{"formula": "Bi2Mg6Al3SbTe6", "sg": "P31m", "xc": "r2SCAN+rVV10", "D_calc [g/cc]": 4.35, "atomisation energy per atom [eV atom⁻¹]": 3.17}
{"formula": "(B3P4H16)(BF4)", "sg": "Cm", "case": "(100) surface", "xc": "r2SCAN+rVV10", "E_surf [J/m2]": 0.11}
{"formula": "BiMg2AlTe2", "sg": "P3m1", "xc": "r2SCAN+rVV10", "B0 [GPa]": 41}
{"formula": "Tl12GeO4(TeO3)4", "sg": "I-43m", "xc": "an independent-particle absorption spectrum (r2SCAN, shifted to HSE06's gap)", "computed energy of the absorption threshold above the fundamental gap [eV]": 0.03, "birefringence Δn at 589 nm": 0.000, "refractive index at 589 nm": 2.36}
{"formula": "CsCl-type MgRh", "xc": "DFT (r2SCAN)", "phonon-limited resistivity at 300 K along the most conductive direction (r2SCAN) [μΩ·cm]": 4.39, "resistivity ratio of the least conductive to the most conductive direction at the r2SCAN level": 1.00, "ρph(77 K) from Ziman's formula with r2SCAN [μΩ·cm]": 0.77, "phonon-limited temperature coefficient of resistivity α (300 K) [% per K]": 0.357, "τ_Drude (300 K, r2SCAN) [fs]": 21.5, "plasma energy ħω_p (r2SCAN) [eV]": 7.21}
{"formula": "Cu3Sn", "sg": "P6_3/mmc", "xc": "DFT (r2SCAN)", "fully quasi-harmonic mean linear thermal expansivity at T = 300 K computed with r2SCAN [×10⁻⁶ K⁻¹]": 22.2, "percentage of the positive CTE contribution offset by negative-Grüneisen modes at 300 K (r2SCAN) [%]": 0.00, "expt.": "Cu3Sn (phase not stated): linear thermal expansion coefficient 18.2 10⁻⁶/K"}
{"formula": "PdO2", "sg": "Pnnm", "xc": "DFT (r2SCAN)", "computed E_gap [eV]": 0.43}
{"formula": "Mg18O17(O2)", "sg": "P-3m1", "xc": "hybrid DFT (HSE06)", "computed minimum direct band gap [eV]": 5.46, "D_calc [g/cc]": 3.57, "E_compound − E_competing phases [meV per atom]": 24}
{"formula": "TiTaRe2", "sg": "R-3m", "case": "(11-26)-oriented surface", "xc": "DFT (r2SCAN)", "E_surf [J/m2]": 3.59}
{"formula": "BaSeO3", "sg": "R3m", "xc": "DFT (r2SCAN)", "low-frequency dielectric constant": 13.1}
{"formula": "Ni6SiO8", "sg": "Fm-3m", "xc": "r2SCAN+U", "maximum local magnetic moment [μ_B]": 1.66, "μ_0M_s [T]": 0.00, "energy of the lowest non-ferromagnetic order relative to the ferromagnetic state [meV per magnetic atom]": -96}
{"formula": "Ta2S", "sg": "P4/nmm", "xc": "vdW-DF3-opt2", "D_calc [g/cc]": 13.00, "E_compound − E_competing phases [meV per atom]": 38, "DOS at the Fermi level [per eV per atom]": 0.64}
{"formula": "SrMoO4", "sg": "P21/c", "xc": "r2SCAN+U", "computed minimum direct band gap [eV]": 4.73}
{"formula": "Ag3Au3Ge10P12", "sg": "R3m", "case": "(21-31) surface", "xc": "r2SCAN+rVV10", "remark": "may be polar", "E_surf [J/m2]": 1.02}
{"formula": "Ge2Se", "sg": "Cmmm", "case": "temperature: 300", "xc": "DFT (r2SCAN)", "proportion of heat-carrying phonon scattering due to four-phonon interactions in an r2SCAN BTE calculation at 300 K [%]": 18.8, "phonon mean free path at 50% cumulative lattice thermal conductivity at 300 K (BTE, r2SCAN) [nm]": 44.2}
{"formula": "CuPd3O4", "sg": "Pmna", "xc": "hybrid DFT (HSE06)", "cell volume per atom [Å³/atom]": 12.0}
{"formula": "BeAl2Se4", "sg": "Pnma", "xc": "r2SCAN+rVV10", "D_calc [g/cc]": 4.59, "E_compound − E_competing phases [meV per atom]": 51, "atomisation energy per atom [eV atom⁻¹]": 4.11}
{"formula": "rock salt CdTe", "sg": "Fm-3m", "xc": "r2SCAN+rVV10", "D_calc [g/cc]": 7.20, "E_compound − E_competing phases [meV per atom]": 125, "atomisation energy per atom [eV atom⁻¹]": 2.29, "DOS at the Fermi level [per eV per atom]": 0.43, "expt.": "CdTe (F-43m): density 5.86 g/cm³ (300 K), cohesive energy 2.2 eV per atom"}
{"formula": "Zr3N2Se", "sg": "P6_3/mmc", "xc": "a learned potential, on a structure that the potential relaxed and DFT didn't", "V_MLIP (MLIP-relaxed geometry, not DFT-relaxed) [Å³/atom]": 14.13, "ΔEf with both energy and relaxation from an ML potential instead of DFT [eV atom⁻¹]": -1.697, "ML-potential decomposition energy (negative if stable, structure relaxed by the potential and not by DFT) [meV per atom]": 106}
{"formula": "Ga2AlO4", "sg": "C2/m", "xc": "DFT (r2SCAN)", "D_calc [g/cc]": 4.47, "E_compound − E_competing phases [meV per atom]": 21, "atomisation energy per atom [eV atom⁻¹]": 5.35}
{"formula": "In3SnO6", "sg": "Ia-3", "xc": "r2SCAN+rVV10", "cell volume per atom [Å³/atom]": 13.3}
{"formula": "ZnBeSe2", "sg": "I-42d", "case": "(102)-oriented surface", "xc": "DFT (r2SCAN)", "IP [eV]": 6.12}
{"formula": "Na2Ni2Co3AlO12", "sg": "C2/m", "xc": "DFT (r2SCAN)", "maximum local magnetic moment [μ_B]": 0.89, "μ_0M_s [T]": 0.00, "absolute spin polarisation at the Fermi level [%]": 100, "energy of the lowest non-ferromagnetic order relative to the ferromagnetic state [meV per magnetic atom]": -10}
{"formula": "beta-Y2Si2O7", "xc": "DFT (r2SCAN)", "D_calc [g/cc]": 4.01, "E_compound − E_competing phases [meV per atom]": -23, "atomisation energy per atom [eV atom⁻¹]": 6.91, "expt.": "density 4.05 g/cm³ (keiviite, monoclinic, thortveitite group)"}
{"formula": "SnBrF", "sg": "Pna21", "xc": "DFT (r2SCAN)", "cell volume per atom [Å³/atom]": 25.8}
{"formula": "RbMo2O4", "sg": "P1", "case": "temperature: 300", "xc": "DFT (r2SCAN)", "lattice thermal conductivity along the most conductive direction at 300 K (BTE, r2SCAN) [W/(m K)]": 6.96, "Tr(κL)/3 of the isotopically pure material at 300 K (BTE, r2SCAN functional) [W/(m K)]": 5.33, "proportion of heat-carrying phonon scattering due to four-phonon interactions in an r2SCAN BTE calculation at 300 K [%]": 6.4, "phonon mean free path at 50% cumulative lattice thermal conductivity at 300 K (BTE, r2SCAN) [nm]": 14.3, "BTE-calculated LTC along the a axis at 300 K using r2SCAN [W/(m K)]": 6.94, "κph(300 K) parallel to b from the Peierls–Boltzmann equation at the r²SCAN level [W/(m K)]": 6.51}
{"formula": "Bi2SF4", "sg": "R3m", "xc": "r2SCAN+rVV10", "formation energy [eV atom⁻¹]": -2.09}
{"formula": "CdAl2SnN4", "sg": "Pmn2_1", "xc": "r2SCAN+rVV10", "D_calc [g/cc]": 5.59, "E_compound − E_competing phases [meV per atom]": 77, "atomisation energy per atom [eV atom⁻¹]": 4.71}
{"formula": "GaSe3", "sg": "P-1", "xc": "hybrid DFT (HSE06)", "computed E_gap [eV]": 2.52}
{"formula": "InSnTe2", "sg": "R-3m", "case": "spin-orbit: if heavy", "xc": "Eliashberg theory (on r2SCAN's linear response, with PBEsol's spin-orbit correction)", "ξ_clean (r²SCAN, incl. spin-orbit coupling correction, if any) [nm]": 94, "superconducting gap variation across the Fermi surface (r2SCAN, SOC-corrected where applicable) [%]": 15, "r2SCAN λ⟨ω²⟩ with spin-orbit correction where applied [meV²]": 71}
{"formula": "BaY2(O2)F6", "sg": "C2/m", "xc": "r2SCAN+rVV10", "computed E_gap [eV]": 3.42}
{"formula": "Pb3ZnO4", "sg": "P2_13", "xc": "r2SCAN with independent particles and HSE06's gap, where absorption reaches 1 per μm", "photon energy at which the absorption coefficient reaches 1 μm⁻¹ [eV]": 3.05}